Calculations on a Cl atom (in Cl2Si; bonded to Si, and to Ru of the surface) of reacted SiCl4 (split into Cl2Si (on O and Ru) and 2 × Cl (on Ru)) on (2×2)-O_hcp/Ru(0001) at θ_O = 0.25 (coverage 0.99 × 10¹⁴ cm⁻²) with RPBE ΔSCF on r²SCAN+rVV10 geometries (remark: its lab check passed, but had no case like this; other products may be lower) yield a core-level Cl 2p3/2 binding energy (from the Fermi level, calibrated to one measured line) of 198.81 eV.
Calculations on the model's 8 Zr atoms bonded to six O in the amorphous ZrO2 in a stack of amorphous ZrO2 film with TiN(001) top and bottom electrodes and 5.2 × 10¹⁴ cm⁻² of extra oxygen with PBEsol on r²SCAN geometries (remark: atoms' shifts narrowly missed their lab check; one small model of the interface; the shift's zero is unsure by a few tenths of an eV) yield a mean initial-state Zr 3d binding-energy shift (relative to the mean line 3 to 5.5 Å from the metal in the amorphous ZrO2) of -0.10 eV, a lowest initial-state Zr 3d binding-energy shift (relative to the mean line 3 to 5.5 Å from the metal in the amorphous ZrO2) of -0.56 eV and a highest initial-state Zr 3d binding-energy shift (relative to the mean line 3 to 5.5 Å from the metal in the amorphous ZrO2) of 0.31 eV.
With r²SCAN on RPBE geometries, we obtain for Co-site Sn at an ⟨a⟩ edge dislocation of the prismatic slip system in cobalt (P6_3/mmc, No. 194) (b = 1/3⟨11-20⟩, line direction [0001], slip plane (1-100), one defect per 8.2 Å of dislocation line) (remark: this method missed its lab check in other metals; this method wrongly puts fcc cobalt below hcp) a binding energy to the dislocation (positive if they attract) of 1.47 eV.
With hybrid DFT (HSE06), we obtain for hydrogen interstitial in an amorphous Al2O3 capacitor stack with Ru(0001) electrodes (electrode side of interface 1, 3.1 Å from the interface, 10.5×10¹³ /cm²) (remark: one site in one model; run without spin; only its sign was checked against measurements) a shift of the electron barrier (positive if the effective work function rises) of 0.01 eV.
Calculations on the C–H complex (C_Ge–H_i) in germanium (ground-state configuration in each charge state) with hybrid DFT (HSE06) yield a lowest principal value of the elastic dipole (positive if it expands the crystal) (charge -1, Fermi level at the valence band top) of -12.2 eV, a middle principal value of the elastic dipole (positive if it expands the crystal) (charge -1, Fermi level at the valence band top) of -12.2 eV and a highest principal value of the elastic dipole (positive if it expands the crystal) (charge -1, Fermi level at the valence band top) of 3.1 eV.
With DFT (r2SCAN), we obtain for O_i in a-In-Ga-Zn-O (In:Ga:Zn = 2:3:1) (charge -1, with O bonded to In at 2.09 Å, In at 2.21 Å) (remark: a learned potential made the glass) a Bader charge of that O of -0.85 e.
With r²SCAN-D4//ωB97X-D3(BJ), we obtain for dissociative ionization of gaseous Cu(NH2) by electron impact yielding Cu⁺ + NH2 + 2 e⁻ (remark: not checked against measurements) a thermochemical threshold energy at 0 K of 10.85 eV.
With DD-r²SCAN, we obtain for Ta at an interstitial site in m-hafnia (total magnetic moment 1 μB for q = +2 and 0 μB for q = +1) a transition level above valence band (+2/+1) of 4.69 eV and a transition level below conduction band (+2/+1) of 1.89 eV.
Calculations on an isolated neutral F–S atom pair (most stable electronic state found, E = 0 for the dissociated atoms) with scalar-relativistic ωB97M-V (remark: not checked against measurements) yield an interaction energy (1.4 Å apart) of -2.887 eV.
With RPBE ΔSCF on r²SCAN+rVV10 geometries, we obtain for a Si atom (in ClSi; bonded to Cl, and to 3 Ir of the surface) of reacted SiH3Cl (split into ClSi (on Ir) and 3 × H (on Ir)) on pristine Ir(111) (coverage 0.98 × 10¹⁴ cm⁻²) (remark: its lab check passed, but had no case like this; other products may be lower) a core-level Si 2p3/2 binding energy (from the Fermi level, calibrated to one measured line) of 100.35 eV.
Calculations on a surface Si atom (bonded to 3 Co and 2 Si, and to Cl and Ti of the adsorbate; level with the adsorbate-free surface's top heavy atom; one of 2 alike) beside intact adsorbed TiCl4 on bare CoSi2(111), ending in a Si-Co-Si trilayer (coverage 0.91 per nm²) with r²SCAN on r²SCAN+rVV10 geometries (remark: at best metastable, as a reacted form is lower) yield a Bader charge of Si (ground state) of 0.83 e and a Bader charge of Si (with the core hole, counting its charge) of -0.11 e.
Calculations on the gas-phase dissociation Nb(vinyl)F4⁻ → Nb(vinyl)F3⁻ + F with ωB97M-V//ωB97X-D3(BJ) (remark: not checked against measurements; a ground state's spin is unsure) yield a dissociation energy at 0 K of 5.90 eV.
Calculations on Au on Si's site in beta-Si3N4 (P63/m) (net spin 0 μB at charge -1 and 1 μB at charge -2, in a metastable form at charge -1) with r²SCAN + one-dimensional multiphonon theory with HSE06 coupling (remark: a lower electronic state was found; from an extrapolated curve; other routes probably dominate; such values missed their lab check badly, and real capture can be far faster) yield a direct multiphonon capture cross-section at 300 K (hole capture at charge -2) of 8.3e-18 cm².
With harmonic transition-state theory on r²SCAN+rVV10//rev-vdW-DF2, we obtain for the reaction HCHO* → CH2* + O* on Si-terminated TaSi2(10-12) (remark: the same calculation in rev-vdW-DF2 missed its lab check on barriers; the surface itself rearranges) a log10 of the forward rate constant in s⁻¹ (200 °C) of 4.3, a log10 of the forward rate constant in s⁻¹ (300 °C) of 5.9, a log10 of the forward rate constant in s⁻¹ (400 °C) of 7.0, a log10 of the backward rate constant in s⁻¹ (300 °C, per site at unit coverages) of -7.0 and a log10 of the reaction probability per collision from the gas (300 °C) of 0.0.
Calculations on a Pca2_1 Hf0.5Zr0.5O2 (001) slab in vacuum (6 cation layers) (polar axis c, Hf and Zr in alternate planes, at -3% biaxial strain, with 1 × (OH⁻ added on the positive face and H⁺ added on the negative face) per 25 Å² cell) with HSE06 on r²SCAN+rVV10 geometries (remark: not checked against measurements) yield a surface energy (mean of both faces, relative to the equally strained crystal and free H2O at 0 K) of 1.22 J/m2, an energy relative to the bulk monoclinic (P21/c) phase without strain and free H2O at 0 K of 475.6 meV per cation and an energy of the equally strained crystal that it was cut from relative to the bulk monoclinic (P21/c) phase without strain of 161.2 meV per cation.
With TASK on r²SCAN geometries, we obtain for 4H-SiC (P63mc) doped with phosphorus to 1.0×10²¹ cm⁻³ (2.08% of the silicon sites) (periodically repeated neutral dopants, k site coordinated by 4 C, r2SCAN lattice constants of the pristine host, site symmetry 3m, no SOC) (remark: not checked against measurements; another form is close in energy, and other methods may prefer it) a dopant scattering potential for electrons (rms matrix element times cell volume, between states 1.18 Å⁻¹ apart and 0.00 eV from the band edge) of 21 eV Å³.
Calculations on Ti solute at the Σ5(310)[001] STGB in fcc Rh (A = 0.91 nm² per solute) with DFT (r2SCAN) (remark: this method missed its lab check) yield a segregation energy from a substitutional site in bulk Rh (negative if bound) (most stable site) of -0.18 eV.
Calculations on an oxygen divacancy (V_O–V_O) in alpha-aluminum oxide (charge 0, atom: Al with 4 O at 1.87 to 2.06 Å, 1.7 Å from the defect) with r²SCAN ΔSCF (remark: such values missed their lab check, which had only other elements) yield a core-level Al 2p binding-energy shift (relative to the perfect crystal) of -0.92 eV, an initial-state part of the Al 2p shift (relative to the perfect crystal) of -0.16 eV and a final-state (screening) part of the Al 2p shift (relative to the perfect crystal) of -0.76 eV.
Calculations on TiO2 (anatase, 8 f.u.) with 2 of the Ti sites occupied by La and 1 of the O sites vacant (relaxed to zero stress, lowest-energy configuration sampled, SG P1, axes as in ideal anatase, a ≤ b) with r²SCAN+rVV10 (remark: not checked against measurements; the anatase cell is probably only metastable; the anatase cell is partly reconstructed) yield a lattice constant a of 3.739 Å, a lattice constant b of 3.977 Å, a lattice constant c of 10.894 Å, a volume per formula unit of 39.78 Å³ and a largest deviation of a cell angle from 90° of 9.5 degrees.
Calculations on H at an interstitial site in tantalum metal (Im-3m, No. 229) (energetically preferred site, H with 4 neighboring Ta) with DFT (r2SCAN) yield a Bader charge of H of -0.70 e and a Bader volume of H of 4.3 Å³.
With HISS, we obtain for a Ge•(Si₂Ge) dangling bond near the relaxed Si0.75Ge0.25(001)/SiO2 boundary (0.9 angstroms inside the Si0.75Ge0.25 from interface 1) (remark: one site in one model; the same calculation in HSE06 failed its lab check on Si and SiC) a transition level above valence band of Si0.75Ge0.25 (0/-1) of 0.79 eV.
Calculations on the reaction Pt(MeCp)(CH3)3* → Pt(CH3)3* + (MeCp)* on Pt(111) with RPBE//rev-vdW-DF2 (remark: the reactant is unbound in this method, so this means little) yield an activation barrier from the adsorbed reactant of 0.64 eV.
With HSE06 on r²SCAN geometries, we obtain for an In atom (bonded to 4 O; to 5 O without the defect; 2.73 Å from the defect) at an O vacancy holding one H (charge +1; as H on metal; the missing O was bonded to 3 In and 1 Zn; nearest metals In at 2.1 Å, In at 2.3 Å, Zn at 2.4 Å, In at 2.7 Å and Zn at 3.1 Å) in non-crystalline In–Ga–Zn oxide with [In]:[Ga]:[Zn] = 4:2:3 (remark: such values missed their lab check, which had only other elements; a learned potential made the glass; the sign means little, as η is near 1) a quadrupole coupling C_Q of ¹¹⁵In of -95 MHz.
With r²SCAN + transition-state theory with a kT/h prefactor, we obtain for HfO2/Si(001) interface with a nearby oxygen vacancy (1.1 Å into the amorphous HfO2 from interface 1, the upper (001) face of Si against HfO2, total charge +1, reaction: H in the O vacancy → the vacancy + H on a nearby anion) (remark: one path at one site in one model; the products have a lower arrangement; not checked against measurements) a log10 of the zero-point-corrected reverse rate per second (at 125 °C) of 1.7 and a log10 of the zero-point-corrected reverse rate per second (at 400 °C) of 6.5.